Formula & Space group & Case & Theory & Remark & ¹⁷O hyperfine coupling (A_xx + A_yy + A_zz)/3 [MHz] & ¹⁷O anisotropic hfi parameter (A∥ − a)/2 [MHz] & Local spin population from Voronoi analysis [electrons] \\
\hline
polar orthorhombic hafnia & Pca2_1, No. 29 & O_i defect, charge +1, spin 1/2, about C1 symmetry, nucleus: O with 1 O at 1.32 Å and 2 Hf at 2.14 to 2.19 Å, part of the defect and with the most spin & DD-PBE0 on HSE06 geometries & this charge is never the stable one; the electron may be partly the host's own & -39.7 & -87.9 & 0.482 \\